Simulation summary

With DFT (r2SCAN), we obtain for KCoC4O4 in C2/c a theoretical E_g (direct) of 4.08 eV.
Calculations on Y2Si in Pnma with DFT (r2SCAN) yield an enthalpy of formation of -0.64 eV/atom.
Calculations on Zr3Cu2AuAl3 in P-62m with DFT (r2SCAN) yield a CIE 1976 lightness of 78, a CIELAB a* (+ red, − green) of 1, a color parameter b* of 1 and a C* of 2.
With r2SCAN+U, we obtain for layered Na2Fe(PO4)F a theoretical electronic band gap of 3.04 eV.
With hybrid DFT (HSE06), we obtain for Na2FeInO4 in P2/m a theoretical E_g (direct) of 3.25 eV.
Calculations on MnSeO4 in Pnma with r2SCAN+U yield a site-averaged Mn spin moment (incl. induced contributions) of 5 μB.
Calculations on Mn4Pd5Ag in Pmmm with DFT (r2SCAN) yield a stiffness matrix element C44 of 96.4 GPa, a stiffness matrix element C55 of 57.0 GPa and a stiffness matrix element C66 of 95.5 GPa.
With r2SCAN+rVV10, we obtain for HgSbAs in R3m a density of states at the Fermi level of 0.18 per eV per atom.